compound & space group & case & theory & remark & binding energy (positive if they attract) [eV] \\
\hline
molybdenum & Im$\bar{3}$m & W_Mo-N_i pair, separated by 3.55 Å, 2 host atoms adjacent to both, 6 Mo around N, 108-site supercell & r²SCAN & not checked against measurements & -0.012 \\
ruthenium & P6$_{3}$/mmc & Al-F complex (substitutional Al and off-center substitutional F on two Ru sites), 96-site supercell, pair separation 3.19 Å, lattice-site separation 2.65 Å, no common host neighbors, F coordinated by 3 Ru & r²SCAN & this method missed its lab check on indium's pairs in Cu and Ag; may include binding to the vacancy beside F; the interaction reaches far, so further shells and periodic images may matter & 0.223 \\
copper & Fm$\bar{3}$m & Ti-F complex formed by replacing two Cu atoms with one Ti and one F, supercell of 108 sites, pair 4.17 Å apart on sites 3.57 Å apart, no host atom adjacent to both & RPBE on rescaled r²SCAN geometries & the same calculation in r2SCAN missed its lab check on indium's pairs in Cu and Ag & -0.052 \\